Compound, Case, Method, Remark, Outward E_kin of Zn after escape (estimate for 13.34 eV recoil) [eV]
"rearranged form of amorphous InGaZnO4 with OH, then modified (OH replaced by Br: 3.4 per nm²)", "recoil ejection of Zn from the surface, kick along the outward normal to the Zn atom, which has 3 Zn-O and 1 Zn-Br bonds to the surface and lies 1.80 Å below the highest atom, 1.16 nm² cell at 0 K", r²SCAN molecular dynamics, not checked against measurements; a learned potential made the glass, 0.04